DFT results

Formula  Space group  Case  Functional  Remark  Result
Al(CH3)2Cl adsorbed on Al-terminated θ-CuAl2(001) precovered with 3.8 (Cp) per nm²  -  1.83 nm² surface supercell  r2SCAN+rVV10//rev-vdW-DF2  the same calculation in rev-vdW-DF2 missed its lab check on clean surfaces; the surface itself rearranges; an adsorbed state may be short-lived; the search may have missed a lower arrangement of the layer; the clean surface's cell may differ in width; it binds differently on the clean surface  change in adsorbate binding energy from the clean surface (positive = weakened, negative = strengthened) 0.44 eV
aqueous cleavage of the Si-C bond of Si(OH)-CH2 at a corner of the cage Si4(CH2)6, whose other corners bear H (a cluster model of SiC) by acid hydrolysis with H3O⁺  -  microsolvated by 3 additional H2O, c(etchant) = 1 mol/L, dissociative path  ωB97M-V/SMD//B3LYP-D4  this method missed its lab check; the change with temperature is unreliable; probably too high, as the hydronium must stay beside the bond  Gibbs free energy barrier at 80 °C (largest rise from the reactants or any preceding minimum) 168.8 kJ mol⁻¹; base-10 logarithm of the per-bond Eyring rate in s⁻¹ at 80 °C and an etchant concentration of 1 mol L⁻¹ -12.1; Gibbs free energy barrier at 160 °C (largest rise from the reactants or any preceding minimum) 184.5 kJ mol⁻¹; base-10 logarithm of the per-bond Eyring rate in s⁻¹ at 160 °C and an etchant concentration of 1 mol L⁻¹ -9.3
amorphous indium gallium zinc oxide with an atomic ratio of In:Ga:Zn = 1:1:2  -  Ga atom (bonded to 5 O; 3.56 Å from the defect) at interstitial H (charge -1; as H on metal; nearest metals Zn at 1.7 Å, Ga at 1.7 Å, Zn at 2.6 Å, Ga at 3.2 Å and In at 3.3 Å)  LAK on r2SCAN geometries  such values missed their lab check; a learned potential made the glass; usually not the lowest form at this charge; includes a lasting rearrangement of the glass  ⁷¹Ga QCC (C_Q) -3.8 MHz
Ni2Al3  P-3m1  Y on Al's site, the lowest of the inequivalent sites  r²SCAN  not checked against measurements  solution energy of Y relative to bulk Y and bulk Al 1.84 eV
surface reaction TaF5_ad → TaF4_ad + F_ad on Si-terminated TaSi2(10-12) in the presence of 7.9 coadsorbed Cl per nm²  -  1.53 nm² surface supercell  optB88-vdW//rev-vdW-DF2  the same calculation in rev-vdW-DF2 missed its lab check on clean surfaces' barriers; the surface itself rearranges; counts from the reactant's rearranged layer; the top may be too high, as its layer is in a higher form than the reactant's; may include a further rebuilding of the surface  ETS relative to the gas-phase reactant 1.15 eV
AlN  -  B_Al–C_N complex, charge +2, spin 1/2, about Cs symmetry, nucleus: C with 1 N at 1.53 Å, 1 B at 1.54 Å and 2 Al at 2.33 Å, part of the defect and with the most spin  r2SCAN on HSE06 geometries  in a test radical the isotropic part was over 25% off the all-electron value  A_iso(¹³C) 129 MHz; b(¹³C) (where A∥ = a + 2b) 61.8 MHz
bilayer of PtSSe (S-Pt-Se from the bottom) on HfS2 in AbC BaC stacking  -  stacking sequence read from the bottom up, capital letters denote anions, lattice-matched by strain  optB86b-vdW  not checked against measurements  energy of the valence band top measured from the vacuum level above -5.552 eV; E_CBM w.r.t. the vacuum above the top surface -4.793 eV
aqueous-phase oxidation of Si(OH)F-Si at its Si-Si bond (edge site, H-passivated Si10 cluster, (100) model) by H2O2 with F⁻  -  multi-step oxidation pathway, 3 extra explicit waters, 1 mol L⁻¹ pre-associated etchant  LC-ωPBE-D3(BJ)/SMD//B3LYP-D4  this method missed its lab check  Gibbs free energy barrier at 25 °C (largest rise from the reactants or any preceding minimum) 62.8 kJ mol⁻¹; log10(k_Eyring/s⁻¹) per bond at 25 °C with 1 mol/L pre-associated etchant 1.8
Nb segregant at the Ti-terminated Cu(111)/TiN(111) coincidence interface  -  1 solute per 0.66 nm², 4:3 surface unit cell match, twist angle 30°, TiN strain -2.4% and -2.4%  r²SCAN  not checked against measurements; an idealized interface, with no sites tried inside the TiN; the conductor would break within itself first  solute segregation energy to the free Cu fracture surface relative to a substitutional site in bulk Cu (negative if bound) -0.03 eV
β-Si3N4(0001) surface with 6.0 NH2/nm² and 6.0 NH/nm²  -  reaction N-H* + B(NMe2)3 → N-B(NMe2)2* + HNMe2 (first ligand exchange), 1.50 nm² surface cell  HSE06-D3(BJ)//r2SCAN+rVV10  not checked against measurements  reactant adsorption energy (negative if bound) -0.77 eV; final-state energy with the by-product desorbed, referenced to the isolated reactants -0.12 eV; reaction energy from isolated reactants to adsorbed products (before desorption) -0.46 eV; desorption energy of the gas-phase product 0.35 eV
gaseous Co(C2H5)Cl  -  -  ωB97X-D3(BJ)  -  molecular dipole moment 2.92 D
amorphous indium gallium zinc oxide with an atomic ratio of In:Ga:Zn = 2:1:1  -  O atom (bonded to 4 In at 2.07 to 2.33 Å), undefected host, quenched structure no. 8  r2SCAN with semicore states  such values missed their lab check; a learned potential made the glass; the sign means little, as η is near 1  ¹⁷O quadrupole coupling C_Q (eQV_zz/h) -1.20 MHz
TiTaN2  No. 141  Bi_Ta defect, alloy with an ordered atomic arrangement  PBEsol on r2SCAN geometries  not checked against measurements  solution energy of Bi relative to bulk Bi and bulk Ta 7.34 eV
wurtzite GaN  P63mc  Tc on Ga's site, charge +1, spin 1/2, about Cs symmetry, nucleus: Ga with 4 N at 1.93 to 1.97 Å, 3.26 Å from the atom with the most spin, mean of 2 alike  PBEsol on HSE06 geometries  the isotropic part lacks core polarization  Fermi contact term for ⁶⁹Ga 5.78 MHz; dipolar hyperfine coupling T(⁶⁹Ga) (A∥ = A_iso + 2T) 1.31 MHz
wurtzite-phase Al0.67Sc0.33N(0001) layer between two molybdenum (110) contacts held at the same potential  -  8 cation planes thick, ordered alloy with zigzag chains of the rarer cation, bcc Mo strained to fit the film, single domain, with Y in place of all the outermost cations at its top interface, polarized toward the top interface, at the interface that the polarization points away from  r2SCAN+rVV10  not checked against measurements; an interface reacted  interfacial N–Mo contact density (N in the film, Mo in the electrode) 19.3 per nm²; d_min(N_film–Mo_electrode) 2.06 Å; mean interfacial bond length between film N and electrode Mo 2.32 Å; interfacial Al–Mo contact density (Al in the film, Mo in the electrode) 13.3 per nm²; d_min(Al_film–Mo_electrode) 2.67 Å; mean interfacial bond length between film Al and electrode Mo 2.91 Å
homogeneous gas-phase protolytic reaction between SiH3N(CH3)2 and (CH3)3CNH2 producing SiH3NHC(CH3)3 and HN(CH3)2  -  -  ωB97X-D3(BJ)  -  r_Si–N (new bond in product 1) 1.72 Å; Mayer bond order (MBO) of the newly formed Si–N bond in the first product 1.12; Hirshfeld atomic charge of silicon in product 1 0.33 e; newly formed H–N bond distance in product 2 1.01 Å; Mayer bond order (MBO) of the newly formed H–N bond in the second product 0.98
near-interface H_i at the GaN(0001)/pseudomorphic Al0.5Ga0.5N interface  -  defect 2.7 Å deep in GaN from interface 1, gallium face (0001) in contact with Al0.5Ga0.5N, attached to 1 N when its charge is +1 and 3 Ga when it is -1  HSE  one site in one model; its depth differs with its charge  integrated spin density in charge state -1 0.00 Bohr magnetons; shortest bond length of the H atom, to Ga, charge state -1 1.830 Å; q_IAO(H), charge state -1 -0.25 e
complex of one nitrogen vacancy and 2 hydrogen atoms near the interface of SiO2 on the polar surfaces of GaN  -  1.3 Å from the SiO2/Ga-face GaN(0001) interface (interface 1), on the GaN side  r²SCAN  one site in one model; one charge is only metastable; the defect moves or rebonds away from this site; includes a wider rearrangement of the stack; its depth differs with its charge; the same calculation in HSE06 missed its lab check  defect transition level (+1/0) above EV of GaN 3.41 eV; defect transition level (+1/-1) above EV of GaN 2.58 eV
WSi2  No. 139  H bound to the W vacancy, H in 1-fold Si coordination  r²SCAN  -  shortest hydrogen-silicon distance 1.53 Å; off-center displacement of H from the vacancy at the nearest ideal W site 1.24 Å
hexagonal La2O3  P-3m1  Cr on La's site, net spin 4 μB at charge -1 and 5 μB at charge -2, in a metastable form at charge -1  DD-r2SCAN  one charge is never the lowest (negative U); the spin is unsure; the host also self-traps holes; such values missed their lab check  vertical emission energy for radiative capture of a hole by the defect in charge state -2 3.42 eV; vertical photoionization energy for hole emission from charge state -1 5.95 eV
conversion of adsorbed CH3CH2OH to adsorbed CH3CHOH plus adsorbed hydrogen on Ru(0001) covered beforehand by 1.3 COD per nm²  -  1.59 nm² cell, cod: 1,5-cyclooctadiene  optB88-vdW//rev-vdW-DF2  the same calculation in rev-vdW-DF2 missed its lab check on clean surfaces' barriers  energy barrier for the surface reaction from the adsorbed initial state 0.97 eV; reverse activation barrier from the separately adsorbed products 1.02 eV
trivalent silicon defect bonded to three carbon atoms near the interface of SiO2 on the polar faces of 4H-SiC  -  0.8 Å into the 4H-SiC from interface 1, the Si face, (0001), of 4H-SiC against SiO2, total charge 0, reaction: Si-F + H2O → Si-OH + HF  RPBE  one path at one site in one model; not checked against measurements  forward reaction barrier 2.55 eV; Ea,rev 2.20 eV; reaction energy 0.35 eV
GaMe3 adsorbed on GaAs(100)-(2×2), ending in As-S pairs  -  coverage 0.78 per nm², intact  r2SCAN+rVV10  at best metastable, as a reacted form is lower in r2SCAN+rVV10  net Bader charge of the adsorbate -0.09 e; shift in the local vacuum level above the surface upon adsorption 0.07 eV
the gas-phase abstraction Al(CH3)3 + Br → Al(CH2)(CH3)2 + HBr  -  -  ωB97X-D3(BJ)  -  298 K reaction entropy at 1 bar 32.1 J/(mol K); ΣZPE(products) − ΣZPE(reactants) -16.3 kJ mol⁻¹